Simulation summary

r2SCAN+rVV10 gives CdInBr₃ (Pnma, #62) a net magnetization of 0.00 μB per atom. r²SCAN gives LaIn (I4/mmm, #139) a calculated density of 6.91 g/cm^3, a formation energy ΔE_cp relative to the most competing phases of -38 meV per atom, an atomization energy per atom of 3.83 eV atom⁻¹ and a total DOS at the Fermi energy of 0.67 per eV per atom. rev-vdW-DF2 gives FrSbO₃ (R3̄, #148) a volume of 22.1 A^3/atom. optB86b-vdW predicts that InSnF3 (P4/nmm) has a net magnetization of 0.00 μB per atom.